According to DFT-PBEsol, InAlSb2 (space group Cm) has a shortest Sb–neighbor distance in the first coordination shell of 2.647 Å and a maximum distance from Sb to its first-shell neighbors of 2.828 Å.

At the DFT (LDA) level, monoclinic ordered Sb2S1.5Te1.5 (space group #12) shows a shortest Sb–neighbor distance in the first coordination shell of 2.640 Å and a maximum distance from Sb to its first-shell neighbors of 3.086 Å.

According to DFT-PBE, monoclinic ordered Sn0.5Ge0.5Sb2Se4 (space group #8) has a shortest Sb–neighbor distance in the first coordination shell of 2.630 Å and a maximum distance from Sb to its first-shell neighbors of 3.422 Å.

According to DFT-PBEsol, monoclinic ordered In0.25Ga0.75As0.5Sb0.5 (space group #6) has a shortest Sb–neighbor distance in the first coordination shell of 2.623 Å and a maximum distance from Sb to its first-shell neighbors of 2.797 Å.